Simulation summary

[r²SCAN+U] CuNi9O10 (space group P-1): effective density of states for holes at T = 300 K = 5.8e+20 cm^-3, energy separation to the next valence band of the same spin = 0.86 eV, depth of the opposite-spin valence-band top below the VBM = 0.80 eV
[r²SCAN+rVV10] Cu₂Mo(NH₃)₄(CN)₈ (space group #43): effective density of states for holes at T = 300 K = 3.4e+20 cm^-3, energy separation to the next valence band of the same spin = 0.00 eV, depth of the opposite-spin valence-band top below the VBM = 0.05 eV
[r²SCAN+rVV10] Ag₃Cr(NH₃)₆(CN)₆·2H₂O (space group #2): effective density of states for holes at T = 300 K = 6e+20 cm^-3, energy separation to the next valence band of the same spin = 0.75 eV, depth of the opposite-spin valence-band top below the VBM = 0.00 eV
[r2SCAN meta-GGA] ordered Mg₀.₅Hg₀.₅F₃ (space group #148): effective density of states for holes at T = 300 K = 1.4e+21 cm^-3, energy separation to the next valence band of the same spin = 0.00 eV, depth of the opposite-spin valence-band top below the VBM = 0.39 eV